Calculated properties

Compound & Space group & Functional & Result \\
\hline
BaIn & Pm3̄m & vdW-DF-cx & average DOS within approximately ±0.2 eV of the Fermi level 0.800 states/eV per atom; mean carrier speed at the Fermi energy 5.221 10⁵ m/s \\
Mg2CdCaS4 & Cm & PBEsol & hole effective mass (harmonic mean over directions) 1.611 mₑ \\